At the HSE06+SOC level, free carriers (electrons) in SrMg2BiSb [P3m1, trigonal] shows a S at carrier concentration 1e+18 cm⁻³ and T = 300 K of -507 μV/K, a S at carrier concentration 1e+19 cm⁻³ and T = 300 K of -311 μV/K, a S at carrier concentration 1e+20 cm⁻³ and T = 300 K of -135 μV/K and a S at carrier concentration 1e+21 cm⁻³ and T = 300 K of -33 μV/K.